DFT results

ZnSn2O3 in P21/m, monoclinic by PBE+D3(BJ) -> ΔHf -1.21 eV/atom
Au3Cr in Pm-3m, cubic by SevenNet-0 (machine-learned potential) -> softest optical mode frequency at q = 0 (negative if unstable) 32.56 cm⁻¹
cubic barium fluoride (111) surface in Fm-3m, cubic, 14.5 Å thick film by LDA -> computed minimum direct band gap 6.048 eV; vs observed: bulk BaF2 (fluorite, Fm-3m): smallest direct gap = 11.0 eV (single crystal, Γ15-Γ1 interband transition, above exciton peak, reflection spectra)
InAs in Pa-3, (001) surface, 3.8 Å film by r2SCAN -> surface energy γ 0.32 J m-2; vs observed: InAs (F-43m): surface energy = 0.43 J/m² (single crystal, (110) face, indentation)
Mg6SbPAs2 in Fmm2, orthorhombic by PBEsol -> ΔHf -0.50 eV/atom
GeSiO4 (100) surface in P-421m, tetragonal, 4.3 Å thick film by HSE06@PBE -> ionization potential (IP) 10.02 eV
Zn3MgO4 in Amm2, orthorhombic, gallium-for-zinc substitution (Ga_Zn) (site 2 of 2), on 1 of 12 sublattice sites by PBE -> ΔE_sub -0.17 eV
Zn4SiGe3N8 in P1, triclinic by LDA -> hole conductivity effective mass (directional harmonic mean) 0.658 mₑ, E_mix (ref. ZnGeN2 and ZnSiN2, both Pna21) 3.455 meV atom⁻¹
NiPdSi2 in P21/m, monoclinic by LDA -> density of states within about 0.2 eV of the Fermi energy 0.302 states/eV per atom
germanium monoselenide (GeSe), carbon-for-germanium substitution (C_Ge) in a sheet, biaxially strained in plane by +0.75%, doped at 1 in 16 by PBE (remark: doubtful: it includes the strain energy of another functional's geometry) -> ΔE_sub 3.58 eV
Al2In3P2As3 in Cm, monoclinic, neutral antisite aluminum on the indium sublattice (Al_In) (next to 4 As), vs. pure elements, 30 atoms/cell by MS2 (remark: doubtful: it includes the strain energy of another functional's geometry) -> formation energy -0.72 eV
InAl3AsSb3 in R3m, Cd substituting for In, 1 in 4 by r2SCAN -> a-axis length 4.321 Å, unit-cell edge length c 43.03 Å, average distance from the impurity site to the 4 nearest atoms 2.756 Å, change in cell volume per atom -0.536 %
Ga2AsSb in P3m1, trigonal, sulfur-for-arsenic substitution (S_As), S doping level: 25% by r2SCAN -> density of states within about 0.4 eV of the Fermi energy 0.192 states/eV per atom
1T-TaS2 in P-3m1, sheet, 2 layers by r²SCAN+D3(BJ) -> cleavage energy Ecl 0.48 J m-2
SnGaTe2 in P4/mmm, tetragonal, neutral tin-site vacancy (V_Sn), supercell size: 32 atoms by r2SCAN -> density of states within about 0.4 eV of the Fermi energy 0.464 states/eV per atom
Ru3Pt in Imm2, neutral Ru-on-Pt antisite, 36-atom cell by r2SCAN -> average displacement of first-nearest-neighbor atoms away from the defect site -0.027 Å, maximum atomic displacement in the host lattice 0.037 Å
indium monoselenide (InSe) in R3m, rhombohedral, atomically thin sheet, 3L by PBEsol+D3(BJ) -> ionization potential (IP) 5.43 eV
layered hexagonal AlN in P63/mmc, (0001) surface, 10.4 Å film by PBE -> CBM depth below vacuum 2.09 eV; vs observed: AlN (wurtzite, P63mc): electron affinity = 1.9 eV (298 K)
BiSbSTe2 in R3m, rhombohedral, atomically thin sheet, 2L by r²SCAN+rVV10 -> electron effective mass 0.10 mₑ
SnZn2GeN4 in Pc, monoclinic, carbon-for-nitrogen substitution (C_N) (site 3 of 4), C doping level: 12.5% by HSE06 -> computed largest spacing between adjacent energy levels near the Fermi level 0.689 eV, computed gap between the highest occupied and lowest unoccupied levels 0.600 eV, total magnetic moment per cell 0.999 Bohr magnetons, max. atomic spin moment ms 0.321 Bohr magnetons
CaCl2 in Fm-3m, (111) surface, 15.3 Å film by HSE06@PBE -> computed electronic band gap 6.47 eV; vs observed: bulk CaCl2 (Pnnm): band gap = 10.5 eV (single crystal, XPS and quantum yield)
AlGaN2 in P3m1, trigonal, oxygen-for-nitrogen substitution (O_N) (next to 1 Al and 3 Ga), on 1 of 18 sublattice sites by SevenNet-0 (machine-learned potential) -> ΔE_sub -2.04 eV
AuInSn2 in P4/mmm, (110) surface, 7.3 Å film by PBEsol -> average nearest-neighbour interatomic distance 2.991 Å, film thickness (nucleus to nucleus) 5.023 Å, shortest nearest-neighbor distance 2.869 Å
GaAlO3 in R-3, (11-20) surface, 7.4 Å film by PBE -> average nearest-neighbour interatomic distance 1.856 Å, film thickness (nucleus to nucleus) 6.886 Å, shortest nearest-neighbor distance 1.768 Å